Computed values

HSE06 on r²SCAN geometries run on AlP (F-43m) with 6.25% of the Al atoms replaced by Be (1.5×10²¹ cm⁻³), periodic charge-neutral doping, pristine r2SCAN lattice constants, SOC not included (remark: not checked against measurements) finished: ε_v − ε_F = 0.214 eV, depth of the Fermi level below the CBM = 2.458 eV
PBEsol on HSE06 geometries run on Si4O5N2/Si(001) stack, O vacancy with added F (charge -1; 2.1 Å into the amorphous Si4O5N2 from the interface; nearest its centre are Si at 0.5 Å, O at 1.5 Å and O at 1.5 Å) in a stack (remark: atoms' shifts narrowly missed their lab check; one small model of the interface) finished: initial-state contribution to the defect-induced Si 2p binding-energy shift of an atom 0.5 Å from the defect's center = -0.09 eV, defect-induced O 1s core-level binding energy shift (initial-state approximation, single atom at 1.5 Å from the defect centre, lower-valued of 2 groups there) = -0.21 eV, initial-state O 1s BE shift due to the defect for the atom with the higher of 2 distinct values 1.5 Å from its center = -0.15 eV, initial-state contribution to the defect-induced N 1s binding-energy shift of an atom 2.0 Å from the defect's center = -0.28 eV, initial-state contribution to the defect-induced Si 2p binding-energy shift of an atom 3.0 Å from the defect's center = -0.19 eV, initial-state contribution to the defect-induced Si 2p binding-energy shift of an atom 3.1 Å from the defect's center = -0.21 eV